Simulation summary

hexagonal Ag3ZnIn3 (0001) (P63/mmc), 11.1 Å film by HISS → near-Fermi-level density of states (DOS, window half-width ≈ 0.2 eV) 0.348 states/eV per atom
theta-Al2Cu (I4/mcm), (101) surface, 3.8 Å film by DFT (r2SCAN) → near-Fermi-level density of states (DOS, window half-width ≈ 0.2 eV) 0.497 states/eV per atom
monoclinic PtV2S6 (C2/m) by HSE06+D3(BJ) → near-Fermi-level density of states (DOS, window half-width ≈ 0.2 eV) 0.122 states/eV per atom
tetragonal TiCo2Al3 (P4/mmm) by hybrid DFT (HSE06) → near-Fermi-level density of states (DOS, window half-width ≈ 0.2 eV) 0.337 states/eV per atom
monoclinic Mo5Ag (P2/m) by HISS → near-Fermi-level density of states (DOS, window half-width ≈ 0.2 eV) 0.415 states/eV per atom
TiMnIrZn, film with its surfaces parallel to the (110) planes, about 8 Å thick, with Ta for the outermost Ti by HISS → near-Fermi-level density of states (DOS, window half-width ≈ 0.2 eV) 0.179 states/eV per atom, spin polarization near the Fermi level 92.19 %, maximum local spin moment 4.263 μ_B
monoclinic Ta6Ru5Rh (100) (C2/m), 12.5 Å film by DFT-PBEsol → near-Fermi-level density of states (DOS, window half-width ≈ 0.2 eV) 0.911 states/eV per atom
Au2SnSb (R3m), (11-20) surface, 4.1 Å film by hybrid DFT (HSE06) → near-Fermi-level density of states (DOS, window half-width ≈ 0.2 eV) 0.344 states/eV per atom